According to DFT-PBEsol, WCo2Ni (I4/mmm) has a Debye temperature from elastic wave velocities of 474.3 K.

According to DFT (LDA), a neutral Te(i) center in Hf4InTe8 (R-3m) (52-atom cell, μ_i = μ_i(pure element)) (remark: doubtful: it includes the strain energy of another functional's geometry) has a defect formation energy of 0.68 eV.

At the r2SCAN50 level, Sr3CoC3P2N (Pm) shows a computed band gap of 2.50 eV.

At the DFT-r2SCAN level, the (110) surface of Ta3W4Cr (P4/mmm) (11.1-Å-thick slab) shows a specific surface energy of 3.12 J m⁻².

According to SevenNet-0 (machine-learned potential), a Te(P) center in rock-salt scandium monophosphide (1/27 substitution) has a ΔE_sub of 0.55 eV.

According to vdW-DF2, a neutral Mg(Ga) center in MgYGaS4 (Imma) (28-atom cell, μ_i = μ_i(pure element)) (remark: doubtful: it includes the strain energy of another functional's geometry) has a defect formation energy of -0.85 eV.

According to DFT-HSE06, a neutral Si(Mg) center in MgLaAgSi2 (I-4m2) (25-atom cell, μ_i = μ_i(pure element)) (remark: doubtful: it includes the strain energy of another functional's geometry) has a defect formation energy of 1.42 eV.

According to r2SCAN+rVV10, a Pt(Pd) center (next to 12 Pd) in FePd7 (Fmmm) (1/28 substitution) has an average DOS within approximately ±0.4 eV of the Fermi level of 0.881 states/eV per atom, a spin polarisation in the vicinity of the Fermi level of -31.67 %, a total spin moment per cell of 23.4 Bohr magnetons and a maximum local spin moment of 3.606 Bohr magnetons.

According to DFT-HSE06, a neutral V(La) center (next to 4 Ru and 10 Sn) in La3Ru2Sn7 (P2/m) (24-atom supercell) has an average DOS within approximately ±0.4 eV of the Fermi level of 0.462 states/eV per atom.

At the DFT-r2SCAN level, Zr2MgTi5Ru4 (Imma) (far pair) shows a closest separation of the Mg atom pair of 5.231 Å.

At the DFT-PBEsol level, the (100) surface of SrIr2SnSb (P4/nmm) (4.4-Å-thick slab) shows an average DOS within approximately ±0.2 eV of the Fermi level of 0.544 states/eV per atom.

At the DFT-PBEsol level, the (11-20) surface of FeCo3Pd2 (P3m1) (3.9 Å film) shows a specific surface energy of 2.29 J m⁻².

According to DFT-HSE06, the (100) surface of Cd4HgO5 (C2/m) (9.6 Å film) (remark: doubtful) has a computed min. direct gap of 0.494 eV.

At the DFT-HSE06 level, the (110) surface of PtPd4Ni4 (I4/mmm) (11.3-Å-thick slab) (remark: doubtful: the cells may be in different spin or electronic states, so their differences needn't come from the stated change) shows a workfunction of 4.53 eV.

At the LAK level, a neutral Mg(Y) center in Mg5Y (R32) (24-atom simulation cell, Mg-rich chemical potentials) (remark: doubtful: it includes the strain energy of another functional's geometry) shows a defect formation energy of 0.05 eV.

According to DFT-r2SCAN, a C(B) center (site 2 of 2) in TaNb2AlB8 (P6/mmm) (1/32 substitution) has a ΔE_sub of 1.92 eV.

According to DFT-PBEsol, Ga5AlP4As2 (Pm) has a computed largest eigenvalue gap in the neighborhood of the Fermi level of 1.226 eV and a computed E_LUMO − E_HOMO of 1.226 eV.

At the DFT-r2SCAN level, the (11-20) surface of CsICl6 (R-3m) (20.0 Å film) shows an E_vac − E_CBM of 5.05 eV.

At the DFT-r2SCAN level, a Pb(Ga) center in chromium gallium carbide MAX phase (1/8 substitution) (remark: doubtful: the cells may be in different spin or electronic states, so their differences needn't come from the stated change) shows a ΔE_sub of 0.14 eV.

At the DFT-r2SCAN level, a P(Se) center (site 2 of 4) in ordered ZnS0.5Se0.5 (Pm) (1/8 substitution) shows a computed largest eigenvalue gap in the neighborhood of the Fermi level of 1.974 eV and a computed E_LUMO − E_HOMO of 0.000 eV.

According to DFT-r2SCAN, a Ga(Si) center in tetragonal silicon(IV) sulfide (I-42d) (1/8 substitution) (remark: doubtful: the moment doesn't fit the electron count, so bands are partly filled on this k-mesh) has a total spin moment per cell of 0.713 Bohr magnetons and a maximum local spin moment of 0.064 Bohr magnetons.

According to HSE12s, Li2PtAl (F-43m) has an average DOS within approximately ±0.2 eV of the Fermi level of 0.301 states/eV per atom and a ⟨v_F⟩ of 9.879 10⁵ m/s.

According to DFT-PBEsol, the (010) surface of Fe2Ir (Cmcm) (13.2-Å-thick slab) (remark: not the ground state; doubtful) has a magnetization M of 0.44 Bohr magnetons per atom.

At the DFT-HSE06 level, a neutral O interstitial in Na4TiO4 (P-1) (36-atom cell) shows a computed largest eigenvalue gap in the neighborhood of the Fermi level of 4.935 eV and a computed E_LUMO − E_HOMO of 4.935 eV.